Calculated properties

MACE-MPA-0 (machine-learned potential) gives the (100) surface of MgPtIn4 (I4/mcm) (3.4 Å film) a surface energy of 0.6 J/m2.
DFT (PBEsol) gives a (010) slab of Au9 Sn1 (No. 12) (6.2 Å thick) a surface energy of 1.0 J/m2.